Computed values

[DFT (r2SCAN)] monoclinic tetraboron carbide (Cm), calculated at 300 K: ω at 50% κph accumulation = 176 1/cm, ω at 90% κph accumulation = 306 1/cm
[DFT (r2SCAN)] rhombohedral Cu3TaTe3S (R3m): refractive index for light polarized perpendicular to the c axis = 2.904, nc = 2.767